Simulation summary

[r2SCAN + defect scattering theory] Zr2Si [I4/mcm], substitutional N (N_Si) in the off-centre configuration (remark: not checked against measurements): residual resistivity in the dilute limit (averaged over directions) = 11.9 μΩ cm per at.%, residual resistivity in the dilute limit (along a) = 14.0 μΩ cm per at.%, residual resistivity in the dilute limit (along c) = 7.57 μΩ cm per at.%
[r2SCAN + defect scattering theory] Ru [P63/mmc], Sn(Ru): residual resistivity in the dilute limit (averaged over directions) = 7.90 μΩ cm per at.%, residual resistivity in the dilute limit (along a) = 8.49 μΩ cm per at.%, residual resistivity in the dilute limit (along c) = 6.71 μΩ cm per at.%